Simulation summary

DFT (PBE) run on ordered Sc₀.₈In₀.₂N (space group C2/m), ε_biax = -0.8% in the (001) plane finished: longest distance from N to its first shell of neighbours = 2.353 Å, strain normal to the (001) plane = 0.504 %
DFT (PBEsol) run on Hf₂NbVN₄ (space group C2/m), uniaxially strained by +1.6% along [010] finished: longest distance from N to its first shell of neighbours = 2.241 Å, mean transverse strain = -0.447 %
DFT (PBE) run on ordered Hf₀.₂₅Zr₀.₂₅Ti₀.₅N (space group Pmmm) finished: longest distance from N to its first shell of neighbours = 2.244 Å
DFT (PBE) run on Mo₃FeN₄ (space group P2/m), uniaxially strained by -1.5% along [010] finished: longest distance from N to its first shell of neighbours = 2.181 Å, mean transverse strain = 0.394 %
DFT (PBE) run on TaNb2N3 (space group Cm), +1.5% biaxial strain in the (001) plane finished: longest distance from N to its first shell of neighbours = 2.274 Å, strain normal to the (001) plane = -0.849 %
DFT (PBEsol) run on Ge5SiN8 (space group Pm), -1% biaxial strain in the (100) plane finished: longest distance from N to its first shell of neighbours = 1.868 Å, strain normal to the (100) plane = 0.843 %
DFT (PBE) run on Ga₄N₃As (space group Pmm2) finished: longest distance from N to its first shell of neighbours = 2.055 Å
DFT (PBE) run on Ti2N2O (space group Cmc21), -1.5% uniaxial strain along [100] finished: longest distance from N to its first shell of neighbours = 1.928 Å, mean transverse strain = 0.642 %
r2SCAN meta-GGA run on B₃N₂P (space group Imm2), uniaxially strained by +0.8% along [100] finished: longest distance from N to its first shell of neighbours = 1.677 Å, mean transverse strain = -0.086 %
DFT (PBE) run on HfTaNb₂N₄ (space group C2/m), uniaxially strained by -2% along [100] finished: longest distance from N to its first shell of neighbours = 2.382 Å, mean transverse strain = 0.708 %
DFT (PBEsol) run on orthorhombic MgSiN₂, uniaxially strained by +3% along [100] finished: longest distance from N to its first shell of neighbours = 1.781 Å, mean transverse strain = -0.777 %
DFT (PBEsol) run on ordered Zr₀.₅Ti₁.₅VN₃ (space group Pmm2) finished: longest distance from N to its first shell of neighbours = 2.218 Å
DFT (PBEsol) run on Sc3InN4 (space group Cmmm), -2.4% biaxial strain in the (001) plane finished: longest distance from N to its first shell of neighbours = 2.281 Å, strain normal to the (001) plane = 1.310 %
r2SCAN meta-GGA run on ordered In₀.₆₂₅Al₀.₃₇₅N (space group C2/m), ε_biax = -0.5% in the (010) plane finished: longest distance from N to its first shell of neighbours = 2.340 Å, strain normal to the (010) plane = 0.291 %
r2SCAN meta-GGA run on Zr₃N₂O₃ (space group Cmc2₁), ε_biax = -0.75% in the (001) plane finished: longest distance from N to its first shell of neighbours = 2.234 Å, strain normal to the (001) plane = 0.582 %
DFT-LDA run on TaMo₅N₆ (space group C2/m), ε_biax = +2% in the (001) plane finished: longest distance from N to its first shell of neighbours = 2.206 Å, strain normal to the (001) plane = -1.052 %
DFT (PBEsol) run on ordered Ge₁.₅Si₁.₅N₄ (space group Cc), ε_biax = -1.5% in the (100) plane finished: longest distance from N to its first shell of neighbours = 1.849 Å, strain normal to the (100) plane = 1.018 %
DFT (PBE) run on YGaAlN₃ (space group Cm), uniaxially strained by +0.75% along [001] finished: longest distance from N to its first shell of neighbours = 2.007 Å, mean transverse strain = -0.209 %
DFT (PBE) run on HfZr₂N₃ (space group P2/m), ε_biax = -0.75% in the (001) plane finished: longest distance from N to its first shell of neighbours = 2.318 Å, strain normal to the (001) plane = 0.643 %
DFT (PBEsol) run on HfTiN (space group Cmmm), -1% biaxial strain in the (100) plane finished: longest distance from N to its first shell of neighbours = 2.189 Å, strain normal to the (100) plane = 0.563 %
DFT-LDA run on Nb₈C₅N (space group Cmmm), ε_biax = -1.5% in the (010) plane finished: longest distance from N to its first shell of neighbours = 2.150 Å, strain normal to the (010) plane = 0.846 %
DFT (PBE) run on HfZrN2 (space group C2/m), +3% uniaxial strain along [001] finished: longest distance from N to its first shell of neighbours = 2.363 Å, mean transverse strain = -0.577 %
rVV10 run on AlBN₂ (space group Amm2), under 1 GPa finished: longest distance from N to its first shell of neighbours = 1.712 Å, change in volume = -2.903 %
DFT (PBEsol) run on Hf₃Nb₅N₈ (space group Fmm2), ε_biax = +3% in the (001) plane finished: longest distance from N to its first shell of neighbours = 2.286 Å, strain normal to the (001) plane = -1.812 %
DFT (PBEsol) run on HfSi2N4 (space group Cc), at 2 GPa finished: longest distance from N to its first shell of neighbours = 1.899 Å, change in volume = -0.997 %
DFT (PBEsol) run on MgGeN₂ (space group P2₁/c), ε_biax = +2% in the (010) plane finished: longest distance from N to its first shell of neighbours = 2.151 Å, strain normal to the (010) plane = -1.987 %
DFT (PBEsol) run on Ge₂SiN₄ (space group P2₁/m), ε_biax = +0.75% in the (001) plane finished: longest distance from N to its first shell of neighbours = 1.861 Å, strain normal to the (001) plane = -0.574 %
DFT (PBEsol) run on Mo₂NbCN₂ (space group Pm), ε_biax = -1.2% in the (001) plane finished: longest distance from N to its first shell of neighbours = 2.149 Å, strain normal to the (001) plane = 1.390 %
PBE+D3(BJ) run on AlB₃N₄ (space group Imm2), under 4 GPa finished: longest distance from N to its first shell of neighbours = 1.562 Å, change in volume = -9.030 %
DFT (PBEsol) run on ZrNb2MoN4 (space group P2/m), -0.8% uniaxial strain along [010] finished: longest distance from N to its first shell of neighbours = 2.272 Å, mean transverse strain = 0.223 %
DFT (PBEsol) run on VWN2 (space group Amm2), +3% uniaxial strain along [001] finished: longest distance from N to its first shell of neighbours = 2.168 Å, mean transverse strain = -0.554 %
DFT (PBE) run on ferroelectric NaNO₂, uniaxially strained by +2% along [010] finished: longest distance from N to its first shell of neighbours = 1.274 Å, mean transverse strain = -0.604 %